Calculated properties

Within PET-OMat-S+D3(BJ) (machine-learned potential), SiGe5N8 (I-4) is found to have a ΔE_f of -0.34 eV atom⁻¹. Within LDA, the (001) surface of GeSiO4 (P-421m) (11.2 Å film) is found to have an ionization potential of 6.75 eV. Within r²SCAN, C_N (site 3 of 3) in Hf3Zr2N5 (Immm) (20% C substitution) is found to have an electronic DOS in a window of about ±0.4 eV centered on the Fermi energy of 0.281 states/eV per atom. Within PBE+D3(BJ), AgAlCl4 (C2/m) is found to have a ΔE_f of -1.21 eV atom⁻¹. When the (110) surface of GaAs (F-43m) is measured, the ionisation energy is 5.56 eV (single crystal, (110) face, cleaved surface, photoelectric yield). Within r²SCAN, the (110) facet of GaAs (d_slab = 10.0 Å) is found to have an ionization potential of 5.20 eV. Within PBE+D3(BJ), P_S (next to 3 Ga) in InGa3Se2S2 (P3m1) (site fraction 1/8) (remark: doubtful: the moment doesn't fit the electron count, so bands are partly filled on this k-mesh) is found to have a total spin magnetic moment of the cell of 0.556 μ_B and a largest single-site spin moment (m_max) of 0.069 μ_B. Within WC, NaMo3S3 (P63/m) (remark: doubtful: it includes the strain energy of another functional's geometry) is found to have a ΔE_f of -0.77 eV atom⁻¹. Neutral Vac_As (site 2 of 2) in Al4PSbAs2 (I-4) (cell size N_atoms = 32) was studied in HSEsol, where its computed largest spacing between adjacent energy levels near the Fermi level equals 0.566 eV, its computed energy gap between occupied and unoccupied states equals 0.334 eV, its total spin magnetic moment of the cell equals 0.988 μ_B and its largest single-site spin moment (m_max) equals 0.040 μ_B.